DFT results

Compound, Space group, Functional, Result
Ba2ZrSnO6, Fm-3m, r2SCAN, nearest-neighbour Sn–O distance 2.07 angstrom; nearest-neighbour Zr–O distance 2.09 angstrom; nearest-neighbour Ba–O distance 2.95 angstrom
Ba3(BO3)As, P63/mmc, r2SCAN, Ba RMS displacement per axis at 298 K 0.105 angstrom; B RMS displacement per axis at 298 K 0.088 angstrom; As RMS displacement per axis at 298 K 0.108 angstrom; O RMS displacement per axis at 298 K 0.106 angstrom
SrB2S4, Cccm, r2SCAN, phonon cutoff frequency 795 cm-1; first moment of the normalized phonon density of states 345 cm-1; ΘD from the first moment of the phonon DOS 662 K; largest phonon band gap 138 cm-1; energy of zero-point lattice vibrations 64.2 meV/atom; cv at 298 K 0.567 J/g·K
Tl2AlF5, Cmcm, r2SCAN, position of the strongest infrared absorption band 314 cm-1; band strength A of the most intense IR absorption 507 km/mol; summed IR intensity ΣI_IR 2261 km/mol; highest LO frequency of the IR-active modes 652 cm-1